Crystal; Symmetry; System; Theory; Remark; Result
reaction Al(CH3CH(CH2)CH3)(hfac)* → Al(CH3CH(CH2)CH3)* + hfac* on Al-terminated θ-CuAl2(001); -; hfac: hexafluoroacetylacetonate; rev-vdW-DF2; "this method missed its lab check; the barrier may be too low, as DFT didn't follow the whole path"; reaction barrier measured from the adsorbed reactant 1.31 eV
bare NiSi(010), in the setting Pnma, whose b is the shortest axis; -; "surface Si atom (bonded to H, 4 Ni and Si; 0.1 Å above the adsorbate-free surface's top heavy atom) beside reacted HI (split into I (on Si) and H (on Si)), coverage 0.89 per nm²"; r²SCAN on r²SCAN+rVV10 geometries; "the thin slab distorts; the surface is metastable, as it has a lower form; other products may be lower"; "Si Bader charge (ground state) 0.86 e; Bader atomic charge q(Si) in the core-hole final state, hole charge counted -0.06 e"
indium gallium zinc oxide (InGaZnO4); P2/m, no. 10; Al–Si complex (Al(Ga)–Si(Ga)), +1 charge state, Ga and Zn arranged in ordered rows; r2SCAN meta-GGA; such values missed their lab check, which had only other elements; "initial-state ΔEB(Zn 2p), defective minus perfect crystal, for a single atom 2.8 Å from the defect centre (lower signed value of 2 site types there) 0.24 eV; average initial-state Zn 2p core-level shift (CLS, binding-energy scale) from pristine bulk for 2 atoms in the shell 2.8 Å from the defect center, higher in value of the shell's 2 environments 0.44 eV; initial-state Zn 2p BE shift vs. pristine bulk (one atom, 2.9 Å from defect center) 0.26 eV; Ga 2p BE(defective) − BE(pristine), initial state only, 2-atom mean for the lower-valued of 2 kinds of site at 3.6 Å from the defect centre 0.38 eV; average initial-state Ga 2p core-level shift (CLS, binding-energy scale) from pristine bulk for 2 atoms in the shell 3.6 Å from the defect center, higher in value of the shell's 2 environments 0.54 eV; average change in zinc 2p binding energy from its perfect-crystal value for 2 atoms 4.3 Å from the defect center (initial-state approximation) 0.49 eV"
gas-phase dissociative ionization e⁻ + AlMe2(PH3) → AlMe(PH3) + CH3⁺ + 2 e⁻; -; -; ωB97M-V//ωB97X-D3(BJ); not checked against measurements; Eth (thermochemical, 0 K) 11.74 eV